Computed values

1. Rh(100) with adsorbed CF<sub>2</sub>C(O)O: optB88-vdW//rev-vdW-DF2 (remark: the same calculation in rev-vdW-DF2 missed its lab check) formation energy ΔE<sub>f</sub> with respect to gaseous H<sub>2</sub>O, CH<sub>4</sub>, HF and H<sub>2</sub> 3.37 eV
2. CCHCHC adsorbed on Ir(111) precovered with 3.9 N per nm², 1.03 nm² cell: r2SCAN+rVV10//rev-vdW-DF2 (remark: the same calculation in rev-vdW-DF2 missed its lab check on clean surfaces) formation energy ΔE<sub>f</sub> with respect to gaseous CH<sub>4</sub> and H<sub>2</sub> 5.05 eV, ΔE<sub>ads</sub> relative to the clean surface (positive = weaker adsorption) 0.97 eV